According to DFT (LDA), Ba<sub>4</sub>SO<sub>3</sub> [Pm-3m] (remark: doubtful: it includes the strain energy of another functional's geometry) has a ΔH<sub>mix</sub> relative to BaO (Fm-3m) and BaS (Fm-3m) of 205.2 meV atom⁻¹.

At the DFT (LDA) level, Ba<sub>2</sub>SO [P4/mmm] (remark: doubtful: it includes the strain energy of another functional's geometry) shows a ΔH<sub>mix</sub> relative to BaO (Fm-3m) and BaS (Fm-3m) of 230.0 meV atom⁻¹.